Calculated properties

We ran HSE06 on Hg on C's site in C (space group Fd-3m) (charge 0, spin 1, about C2v symmetry, nucleus: C with 4 C at 1.52 to 1.55 Å, 2.28 Å from the atom with the most spin, mean of 6 alike) and found that its ¹³C hyperfine tensor eigenvalue with the smallest absolute value is 14.0 MHz, its ¹³C hyperfine tensor eigenvalue with the second-largest absolute value is 14.1 MHz, its largest-magnitude principal value of the ¹³C hyperfine tensor is 20.8 MHz and its part of the ¹³C hyperfine constant a_iso due to core-electron spin polarization is -1.98 MHz.

We ran HSE06 on a Be–S defect pair (Be_Si–S_C) in 4H-carborundum (4H polytype, charge +1, spin 1/2, on the hexagonal site of Si and the quasi-cubic site of C, about C1 symmetry, nucleus: C with 4 Si at 1.88 to 1.89 Å, 2.98 Å from the atom with the most spin) and found that its ¹³C hyperfine tensor eigenvalue with the smallest absolute value is 2.50 MHz, its ¹³C hyperfine tensor eigenvalue with the second-largest absolute value is 2.75 MHz, its largest-magnitude principal value of the ¹³C hyperfine tensor is 19.4 MHz and its part of the ¹³C hyperfine constant a_iso due to core-electron spin polarization is -6.14 MHz.